DFT results

Crystal; Symmetry; System; Functional; Remark; Result
TaNbS4; -; sheet; DFT (PBEsol); -; "unit-cell edge length a 3.297 angstrom; cell length b 5.725 angstrom; average distance from each atom to its closest neighbor 2.456 angstrom; height difference Δz between the highest and lowest atoms 3.140 angstrom"
cubic strontium fluoride; -; -; DFT-LDA; -; lowest optical phonon frequency at Γ (imaginary shown as negative) 238.6 cm^-1
MnAu3; Cmmm; -; TPSS; not the ground state; "electronic DOS in a window of about ±0.2 eV centered on the Fermi energy 0.419 states/eV per atom; mean magnitude of the group velocity on the Fermi surface 6.166 10⁵ m/s; spin polarization P close to the Fermi level -28.32 %; maximum spin magnetic moment on a single atom 4.000 μ_B"
delafossite AgTaN2; -; biaxial ε∥ = +2%, (0001) plane; DFT (PBE); -; effective mass of electrons 0.38 m_0
germanium monosulfide; -; sheet, lattice parameters set to GeSe values; DFT-LDA; without LO-TO splitting; maximum zone-center phonon frequency (no LO-TO splitting) 348 cm^-1
orthorhombic GeSi7; Pmm2; -; GW (G₀W₀@PBE); -; calculated bandgap energy 1.01 eV
orthorhombic GaAlSe3; Pmn2_1; -; DFT (PBEsol); -; "mass per unit volume 4.272 g/cm3; average distance from each atom to its closest neighbor 2.372 angstrom; unit-cell edge length a 3.849 angstrom; cell length b 5.692 angstrom; c-axis length 11.84 angstrom; average Se-site bond length (first coordination sphere) 2.421 angstrom"
trigonal RuMoCN; P3m1; -; DFT (PBEsol); -; V/N 9.8 Å³/atom
wurtzite magnesium telluride; -; biaxial ε∥ = -2.4%, (0001) plane; DFT (PBEsol); without LO-TO splitting; maximum zone-center phonon frequency (no LO-TO splitting) 275 cm^-1
rhombohedral Fe2Co4InAl; R-3m; -; DFT (PBE); doubtful; "electronic DOS in a window of about ±0.2 eV centered on the Fermi energy 0.287 states/eV per atom; spin polarization P close to the Fermi level 50.02 %"
tetragonal Li2Ag3; I4/mmm; biaxial ε∥ = +0.8%, (001) plane; DFT (PBEsol); -; V/N 15.5 Å³/atom
monoclinic WMo3S5Se3; Cm; -; PBE+D3(BJ); -; V/N 18.2 Å³/atom
rhombohedral GaAlO3; R3m; (0001) biaxial strain, ε∥ = +2%, ε⊥ = 0; TPSS; -; "reciprocal of the direction-averaged inverse hole effective mass 0.697 m_0; E_strain 12.43 meV per atom; average in-plane stress (tensile positive) 10.27 GPa"
trigonal Zr2MoN3; P-3m1; biaxial ε∥ = -2%, (0001) plane; DFT (PBEsol); -; out-of-plane strain normal to (0001) 2.359 %
triclinic LaBN2; P-1; biaxial ε∥ = +3%, (010) plane; MACE-MPA-0 (machine-learned potential); -; "E_strain 15.09 meV per atom; average in-plane stress (tensile positive) 5.823 GPa"
monoclinic Ge3Hf3N8; C2; -; DFT (PBEsol); -; reciprocal of the direction-averaged inverse hole effective mass 0.824 m_0